r²SCAN predicts that CsGaTe<sub>2</sub> (No. 84) has an enthalpy of formation of -0.84 eV atom⁻¹.
HSE gives La<sub>2</sub>AuCuGe<sub>2</sub> (No. 187) an enthalpy of formation of -0.86 eV atom⁻¹.
r²SCAN gives Zn<sub>6</sub>STe<sub>5</sub> (No. 21) an enthalpy of formation of -0.61 eV atom⁻¹.
LAK gives Cd4Se3O (P-43m) an enthalpy of formation of -0.89 eV atom⁻¹.
PET-OMAD-S (machine-learned potential) predicts that HfIrAu<sub>2</sub> (No. 123) has an enthalpy of formation of -0.47 eV atom⁻¹.
WC predicts that Ta<sub>3</sub>Nb<sub>3</sub>Cd<sub>3</sub>Ag (No. 38) has an enthalpy of formation of 0.11 eV atom⁻¹.
r²SCAN gives Ga6BAs7 (R3m) an enthalpy of formation of -0.31 eV atom⁻¹.
GGA-PBEsol gives CuIn<sub>3</sub>N<sub>2</sub>S<sub>2</sub> (No. 115) an enthalpy of formation of -0.22 eV atom⁻¹.
MS-B86bl gives La1 O6 Ru1 Sr2 (P-1) (remark: not the ground state) an enthalpy of formation of -2.29 eV atom⁻¹.
r²SCAN predicts that Li<sub>2</sub>PtS<sub>2</sub> (No. 36) has an enthalpy of formation of -1.05 eV atom⁻¹.
WC predicts that Sn2CrMoS8 (P3m1) (remark: not the ground state; doubtful: it includes the strain energy of another functional's geometry) has an enthalpy of formation of -0.36 eV atom⁻¹.
r²SCAN gives InGa<sub>4</sub>AlN<sub>6</sub> (No. 156) an enthalpy of formation of -0.67 eV atom⁻¹.
MACE-MPA-0 (machine-learned potential) gives MgPt<sub>2</sub>Cd (No. 139) an enthalpy of formation of -0.60 eV atom⁻¹.
HSE gives CsRbCa<sub>2</sub>As<sub>2</sub> (No. 99) an enthalpy of formation of -0.95 eV atom⁻¹.
HSE gives HfZrPd2Cu2Al2 (P-4m2) (remark: doubtful: it includes the strain energy of another functional's geometry) an enthalpy of formation of -0.69 eV atom⁻¹.
r²SCAN gives Na<sub>2</sub>MgZrS<sub>4</sub> (No. 10) an enthalpy of formation of -1.72 eV atom⁻¹.